[BEEF-vdW] MgCd2HgSSe3 (Pm): average volume per atom = 29.0 Å^3/atom
[BEEF-vdW] Rb2Ga2SiGe (P-6m2), +3% biaxial strain in the (0001) plane: average volume per atom = 33.2 Å^3/atom
[GGA-PBEsol] Pd2AgGa2 (P-3m1): average volume per atom = 16.7 Å^3/atom
[r²SCAN+D3(BJ)] Sc2Pt3Al (R-3m): average volume per atom = 16.6 Å^3/atom
[HSE] IrCu3 (P-6m2): average volume per atom = 12.7 Å^3/atom
[LDA] InAl4P4Sb (R3m), -3% uniaxial strain parallel to [11-20]: average volume per atom = 22.1 Å^3/atom
[B3LYP+SOC] BaCaPdO4 (P2/m): average volume per atom = 17.0 Å^3/atom
[r²SCAN+SOC] KNaBa2Br6 (R3), -1.5% isotropic strain within the (0001) plane: average volume per atom = 39.1 Å^3/atom
[r²SCAN] Al7P3As2Sb2 (R3m): average volume per atom = 23.6 Å^3/atom
[HSE] Ba4P2S (Cmce): average volume per atom = 38.5 Å^3/atom
[GGA-PBEsol] 3R-YCuO2, +1.6% isotropic strain within the (0001) plane: average volume per atom = 15.4 Å^3/atom
[HSE06+D3] Bi2STeBr2 (P3m1): average volume per atom = 33.1 Å^3/atom